| crystal | symmetry | method | result |
|---|---|---|---|
| MgMn5Ti(PO4)6 | P1 | r2SCAN+U | d_NN(P–O) 1.50 Å; d_NN(Ti–O) 1.85 Å; d_NN(Mn–O) 1.88 Å; d_NN(Mg–O) 2.00 Å |
| HfTi2Sn intermetallic | Cmcm | r2SCAN | d_NN(Hf–Ti) 2.81 Å; d_NN(Ti–Sn) 2.91 Å |